LaPd4GaAl2 in R-3m was studied in r2SCAN, where its average atomic basin volume of lanthanum from Bader analysis equals 22.8 Å^3, its average atomic basin volume of palladium from Bader analysis equals 22.7 Å^3, its average atomic basin volume of gallium from Bader analysis equals 11.4 Å^3 and its average atomic basin volume of aluminum from Bader analysis equals 8.7 Å^3.